Calculated properties

| compound | symmetry | system | method | remark | surface energy [J/m²] |
|---|---|---|---|---|---|
| Mo3Co4ZnGe4 | I-42m | (102) surface, no spin | r2SCAN+rVV10 | - | 2.65 |
| potassium cadmium oxide K4CdO3 | Imm2 | (031)-oriented surface | r2SCAN+rVV10 | may be polar | 0.44 |